PBE run on ordered BaZr₀.₅Ti₀.₅O₃ [Amm2], under uniaxial strain of +1% in the [100] direction finished: lattice parameter a = 8.249 Å, lattice parameter b = 5.916 Å, lattice constant c = 5.959 Å, D_calc = 5.822 g/cc, average distance from each atom to its closest neighbor = 2.147 Å, shortest Ti–neighbor distance in the first coordination shell = 1.843 Å
PBEsol run on CsTlI2 [P-3m1] finished: average volume per atom = 47.7 Å³ per atom
HSE06@PBE run on PtS₂Se₂Sn [P3̄m1] finished: theoretical smallest direct gap = 1.550 eV
optB88-vdW run on CdZnH2F2 [Cmmm] finished: theoretical smallest direct gap = 1.667 eV
PBE run on ZnSeO4 [Cmcm] finished: average volume per atom = 12.9 Å³ per atom
PBEsol run on ordered Nb₀.₂₅Ta₀.₇₅Si [Pmmm], at 10 GPa finished: average volume per atom = 14.7 Å³ per atom
rev-vdW-DF2 run on W3MoSe8 [Pmm2] finished: average volume per atom = 21.0 Å³ per atom
PBE run on MnP-type NiSi, +2.25% shear, axes [100] and [001] finished: average distance from each atom to its closest neighbor = 2.288 Å, shortest Ni–neighbor distance in the first coordination shell = 2.268 Å, maximum first-shell Ni–neighbour separation r_max = 2.715 Å
PET-OMat-S (machine-learned potential) run on PtSTe₃Ti, sheet, +1.5% in-plane biaxial strain finished: E(ε) − E(0) = 3.191 meV/atom, mean normal membrane stress (tension positive) = 0.844 N/m
B3LYP run on cubic BaO₃Ti [Pm3̄m], (001) biaxial strain, ε_∥ = +2.4%, ε_⊥ = 0 finished: theoretical smallest direct gap = 3.314 eV [lab value: unstrained BaO3Ti (Pm-3m): band gap 3.41 eV (thermal gap from high-temperature equilibrium conductivity (above 600 C), conductivity minimum vs PO2)]
SevenNet-0 (machine-learned potential) run on O₈SiTiZr₂ [I4̄] finished: bulk modulus K = 197 GPa
PBE+D3(BJ) run on InS₃Tl [R3m], (0001) biaxial strain, ε = +1% finished: perpendicular strain ε_⊥ along the (0001) normal = -1.133 %
PBE run on MgO₂Pb [P4/nmm] finished: average volume per atom = 15.4 Å³ per atom
SevenNet-l3i5 (machine-learned potential) run on AlGaO₃ [Cm], under uniaxial strain of +4.5% in the [100] direction finished: average volume per atom = 10.5 Å³ per atom
BLYP run on GeNiPd₅Si₂ [Amm2] finished: average volume per atom = 15.3 Å³ per atom
PBEsol run on Cs₂F₆LiMo [Fm3̄m] finished: theoretical band gap = 1.86 eV
r²SCAN run on CMoNNb [P3m1] finished: average volume per atom = 10.5 Å³ per atom
LDA run on Cu₃Ni₃Sn₂ [Pmm2] finished: maximum first-shell Ni–neighbour separation r_max = 2.702 Å
PBE run on AgGaLiPt [F4̄3m] finished: average volume per atom = 15.5 Å³ per atom
PET-MAD-S 1.6 (machine-learned potential) run on LaNaO₆Zr₂ [Fm3̄m] finished: average volume per atom = 14.0 Å³ per atom
PBEsol run on CoFeSi₄ [R3̄m], (0001) biaxial strain, ε = +2.4% finished: average volume per atom = 13.0 Å³ per atom
PBEsol run on Mg2AuCd [Fm-3m] finished: lattice parameter a = 6.661 Å, D_calc = 8.045 g/cc, average distance from each atom to its closest neighbor = 2.884 Å
LDA run on Al5InSb6 [P31m] finished: theoretical smallest direct gap = 0.836 eV
r²SCAN run on VW₃Zr₂ [Cmmm], with the lattice vectors of Ta₂VW₃ finished: N(E) within ~0.2 eV of E_F = 0.937 states/eV per atom